DFT results

1. WNa3O4Cl (P4/nmm): HSEsol calculated band gap E_g 6.2 eV
2. Magnéli phase V5O9 (P-1), after r2SCAN+U structural relaxation: HISS calculated band gap E_g 1.6 eV [experiment: band gap = 0.2 eV]